When a (211)-oriented surface of PdPt8 (space group I4/mmm, No. 139) is calculated with r2SCAN, the surface energy is 1.90 J m⁻².
When a (011)-oriented surface of Ba(AsF6)(BF4) (space group Pnma, No. 62) is calculated with r2SCAN, the surface energy is 0.28 J m⁻².
When Ba3Ir2O9 (space group R-3c, No. 167) is calculated with r2SCAN, the largest atom-resolved magnetic moment is 0.95 μB, the magnetic polarization J is 0.00 T and the lowest energy among non-FM spin configurations, referenced to FM is -80 meV per magnetic atom.
When a (110)-oriented surface of FeCo2 (space group P4/mmm, No. 123) is calculated with RPBE, the H adsorption energy (RPBE) is -0.43 eV, the *CH3 adsorption energy ΔE from RPBE is 0.70 eV and the H adsorption energy minus CH3 adsorption energy (RPBE) is -1.13 eV.
When a (100)-oriented surface of orthorhombic yttrium nickelate is calculated with r2SCAN, the surface energy is 1.59 J m⁻².
We ran r2SCAN on CuBe2GaS4 (space group I-42m, No. 121) and found that its magnetic moment is 0.00 Bohr magnetons per atom.
When a (107)-oriented surface of Ta5Nb2 (space group I4/mmm, No. 139) is calculated with r2SCAN, the work function φ is 4.77 eV.
When claudetite (arsenious oxide) is calculated with r2SCAN+rVV10, the exfoliation energy excluding the vdW contribution is 5.3 meV/Å^2.
We ran r2SCAN+rVV10 on a (11-20)-oriented surface of Cd3Te2S (space group P3m1, No. 156) and found that its surface energy is 0.35 J m⁻².
When Rb18La5TiSb12O36 (space group C2/m, No. 12) is calculated with HSE06 (remark: the magnetic order is undecided), the magnetic moment is 0.01 Bohr magnetons per atom.
We ran r2SCAN on a (100)-oriented surface of pseudocubic Si3P4 (space group P-43m, No. 215) and found that its surface energy is 0.77 J m⁻².
When a neutral O vacancy in Li3Nb4VO12 (space group P1) is calculated with r2SCAN, the change in net magnetic moment per vacancy is -0.07 μB.